| formula | symmetry | functional | migration barrier E_m for 3D O diffusion by the vacancy mechanism [eV] |
|---|---|---|---|
| UO3 | Pm-3m | r2SCAN (on a learned potential's structures, which DFT didn't relax again where its forces were small, with any size correction from that potential's own relaxations) | 0.66 |